First-principles data

Q: What does harmonic transition-state theory on optB88-vdW//rev-vdW-DF2 give for the reaction RuH(PF2)(PF3)2* → RuH(PF3)2* + PF2* on Ru(0001) (remark: the same calculation in rev-vdW-DF2 missed its lab check on barriers; the saddle has no imaginary mode on a rigid slab; an earlier saddle may be higher)?
A: The log10 of the forward rate constant in s⁻¹ at 200 °C is 5.5, the log10 of the forward rate constant in s⁻¹ at 300 °C is 6.8 and the log10 of the forward rate constant in s⁻¹ at 400 °C is 7.8.

Task: estimate the harmonic transition-state theory on RPBE//rev-vdW-DF2 result for the bond scission of adsorbed CH3CH(CH3)OH that gives CH3C(CH3)OH* and H* on molybdenum (110).
Answer: log10 of the forward rate constant in s⁻¹ at 200 °C 2.6, log10 of the forward rate constant in s⁻¹ at 300 °C 4.4, log10 of the forward rate constant in s⁻¹ at 400 °C 5.7, log10 kb (s⁻¹ per site, unit coverages) at 300 °C 5.3 and base-10 logarithm of the reactive sticking coefficient at 300 °C -11.7